r2SCAN predicts that CuGeSi3As3 (space group Pmn21, orthorhombic) has a rigidity modulus of 52 GPa and an E-modulus of 129 GPa.

r2SCAN gives KTaN2 (space group R-3m, rhombohedral) a rigidity modulus of 98 GPa and an E-modulus of 239 GPa.

r2SCAN gives Zr13Pd11Cu2Pb13 (space group P1, triclinic) a rigidity modulus of 51 GPa and an E-modulus of 134 GPa.

r2SCAN predicts that GaAlSiS4 (space group I-4, tetragonal) has a rigidity modulus of 7 GPa and an E-modulus of 18 GPa.